Computed values

- TlKC2O6 [R-3]: DFT-PBEsol E_f -1.44 eV per atom